First-principles data

Task: estimate the r²SCAN+SOC result for a neutral C vacancy (next to 1 Ta and 5 Ti) in Ta3Ti5C4 (Cm) (24 atoms per supercell).
Answer: density of states within about 0.4 eV of the Fermi energy 0.684 states/eV per atom

Q: What does PBEsol give for a Li atom occupying a Zn lattice site in Ga3Zn3V (R-3m) (1/12 substitution)?
A: The density of states within about 0.4 eV of the Fermi energy is 0.272 states/eV per atom.

Task: estimate the PET-OMat-S (machine-learned potential) result for Sr2IrAuIn4 (Amm2).
Answer: E_f -0.48 eV atom⁻¹

Q: What does HSE06 give for the (100) surface of C49 HfGe2 (thickness t = 9.5 Å)?
A: The calculated band gap is 0.00 eV.
In the lab, bulk HfGe2 (Cmcm) shows a band gap of 0 eV (a metal, no gap).